DFT results

Crystal  Space group  Case  Theory  Remark  Result  measured
PdTa2  P4/nmm  +0.75% shear deformation between [001] and [100]  r2SCAN  -  density of states within about 0.2 eV of the Fermi level 0.784 states/eV per atom; energy relative to the unstrained cell 0.262 meV/atom; shear stress 0.670 GPa  -
NiPdMg2  P4/mmm  -  HISS  -  volume 14.8 Å³/atom  -
Ag2SrGeP  I4mm  -  LDA  -  density of states within about 0.2 eV of the Fermi level 0.209 states/eV per atom  -
PdLaO4  P-1  -  PBEsol  without LO-TO splitting  highest zone-center phonon 915 cm-1  -
AuCs2I  R3m  -  HSE06  -  calculated smallest direct gap 3.654 eV  -
TaMoS3Te  P3m1  -1% biaxial strain in the (0001) plane  r²SCAN+D3(BJ)  doubtful: two programs disagree under rVV10  density of states within about 0.2 eV of the Fermi level 0.303 states/eV per atom  -
Sn2Zr  I4/mcm  -  HSE06  -  volume 26.2 Å³/atom  -
AgBSnO4  I-4  -  r2SCAN  -  volume 13.3 Å³/atom  -
AlTiIrW  F-43m  -  HISS  -  volume 14.8 Å³/atom  -
Sn5C2Ge3  R3m  at a pressure of 4 GPa  HSE06  -  density of states within about 0.2 eV of the Fermi level 0.089 states/eV per atom  -
AgGaAl5  P4/mmm  -  N12  -  formation energy 0.10 eV/atom  -
Sc2NiAl  Pmm2  -  HSE06  -  transverse speed of sound in a polycrystal 3.389 km/s; elastic Debye temperature 428.5 K  -
NiCu3  Pmm2  lattice parameters set to Cu3Al values  HSE06  -  calculated band gap 0.00 eV  unstrained Cu0.75Ni0.25 (alloy, Fm-3m): band gap = 0 eV (metallic, no gap)
anti-NiAs-type NbN  -  [0001] axis strained by +1.6%, remaining dimensions unchanged  PBEsol  -  resistivity at 300 K 16.8 μΩ cm  unstrained NbN (phase not stated): resistivity = 78 μΩ cm
L12 ZrAl3  Pm-3m  -  vdW-DF3-opt2  -  lowest optical phonon at the zone centre (negative if imaginary) 207.5 cm⁻¹  -
Ir3YB2  P6/mmm  -  r²SCAN+SOC  -  formation energy -0.74 eV/atom  -
Sn3Si7  I-4m2  -0.5% (001) biaxial strain  PBEsol  without LO-TO splitting  highest zone-center phonon 465 cm-1  -
CeNI  P4/nmm  -  rVV10  -  elastic constant C13 18.70 GPa; elastic constant C33 33.24 GPa; elastic constant C44 14.01 GPa; Poisson's ratio (Hill average) 0.232  -
InRh2Mg  Fm-3m  -  TM  -  density of states within about 0.2 eV of the Fermi level 0.332 states/eV per atom  -
InPdAgLa  R3m  -  PBEsol  -  density of states within about 0.2 eV of the Fermi level 0.731 states/eV per atom; mean Fermi velocity 4.321 10⁵ m/s; shear modulus (Hill average) 25.64 GPa; Young's modulus (Hill average) 68.45 GPa; elastic constant C11 123.5 GPa; elastic constant C12 76.83 GPa  -
Rh2AgSi  P4/mmm  -  HSE12s  -  calculated band gap 0.00 eV  -
Al6P2As3Sb  P3m1  -  MS1  -  electron effective mass 0.41 m_e  -
SrOs2O6  P-31m  +1.5% biaxial strain in the (0001) plane, other dimensions held  SevenNet-l3i5 (machine-learned potential)  -  lowest optical phonon at the zone centre (negative if imaginary) 93.30 cm⁻¹  -
Ga2In2N3Sb  R3m  at a pressure of 4 GPa  r2SCAN  -  lattice constant a 3.329 Å; lattice constant c 41.98 Å; density 6.588 g/cm³; mean distance to the nearest neighbour 2.110 Å; shortest distance from Ga to its first shell of neighbours 1.934 Å; longest distance from Ga to its first shell of neighbours 2.020 Å  -